Calculations on amorphous Ti0.9Hf0.1O2 on 4H-SiC with r2SCAN with hybrid band edges (remark: a learned potential made the glass) yield a hole injection barrier of 1.93 eV.
With r2SCAN with HSE06 band edges, we obtain for a-Al2O3 covered by Re3Zr (remark: a learned potential made the glass; doubtful) a hole Schottky barrier of 4.48 eV.
With r2SCAN with HSE06 band edges, we obtain for Ti3Pt on amorphous SiO2 (remark: a learned potential made the glass; doubtful) a hole Schottky barrier of 5.57 eV.
Calculations on hexagonal SrAg5(0001)/cubic PbS(100) with r2SCAN+rVV10 with HSE06 band edges (remark: this method failed a lab check: a barrier's change between two metals on one substrate) yield a hole Schottky barrier of 0.796 eV.
Calculations on a-GaTaO4 on a 4H-SiC substrate with r2SCAN with hybrid band edges (remark: a learned potential made the glass) yield a hole injection barrier of 2.54 eV.
Calculations on a-Al0.7P0.3O1.8 on a GaN substrate with r2SCAN with hybrid band edges (remark: a learned potential made the glass) yield a hole injection barrier of 2.12 eV.
Calculations on a-HfSiO4 covered by Ru3Rh with r2SCAN with HSE06 band edges (remark: a learned potential made the glass; doubtful) yield a hole Schottky barrier of 4.00 eV.
With r2SCAN with hybrid band edges, we obtain for amorphous Hf0.5Sc0.5O1.27N0.32 on 4H-SiC (remark: a learned potential made the glass) a hole injection barrier of 1.36 eV.